{"compound": "Al2MgGeO6", "space_group": "#148", "method": "MACE-MPA-0 (machine-learned potential)", "ΔH_f [eV per atom]": -2.68}